Computed values

HNaSe in P4/nmm, tetragonal / r²SCAN+D3(BJ) / median optical excitation energy 7.092 eV
Al$_{6}$LaMn in P4/mmm, tetragonal, FM ordering / HSE06 / mean density of states in a window of roughly ±0.4 eV centred on E$_{F}$ 0.272 states/eV per atom / spin polarization ratio near the Fermi energy -30.91 % / max. atomic spin moment m$_{s}$ 3.485 μ_B
monoclinic AlNbO4 in C2/m, +1.6% uniaxial strain along [010], other dimensions held / PET-OMat-S (machine-learned potential) / strain energy 2.861 meV atom⁻¹ / tension-positive uniaxial stress 4.681 GPa
VIrRhCo in Pmmm / AM05 / volume per atom 12 Å3/atom
YScAu2Cd2 in P4/mmm / PBEsol / mean density of states in a window of roughly ±0.2 eV centred on E$_{F}$ 0.459 states/eV per atom
KNaPH in P3m1, +3% uniaxial strain along [11-20] / PET-OMat-S (machine-learned potential) / strain energy 2.054 meV atom⁻¹ / tension-positive uniaxial stress 0.923 GPa
Bi$_{2}$MgPb in P4/mmm, tetragonal / rSCAN (remark: doubtful: it includes the strain energy of another functional's geometry) / enthalpy of formation 0.0 eV/atom
Co$_{5}$Mo in Cmmm, orthorhombic / SevenNet-l3i5 (machine-learned potential) / enthalpy of formation 0.0 eV/atom